Calculated properties

| Crystal | Space group | Theory | Calculated onset–gap separation (E_onset − E_gap) [eV] | Photon energy at which the direct absorption coefficient reaches 10 μm⁻¹ [eV] | Optical absorption coefficient for vertical transitions at a wavelength of 589 nm [per μm] | η_max of an ideal 0.5 μm thick solar cell (direct transitions only) [%] |
|---|---|---|---|---|---|---|
| SnGa₂CdAs₄ | No. 121 | r2SCAN+rVV10 shifted to the HSE06 gap | 0.10 | 2.00 | 13 | 18.8 |
| Ag₂SeO₄ | No. 121 | r2SCAN shifted to the HSE06 gap | 1.36 | 4.52 | 0.00 | 2.5 |